First-principles data

| compound | case | theory | remark | host strain energy at the saddle point of the hop [eV] |
|---|---|---|---|---|
| single Al impurity in phosphosilicate glass at 1 P : 8 Si | charge 0, mean over cells | r²SCAN | the glass is a bond-switching model | 3.59 |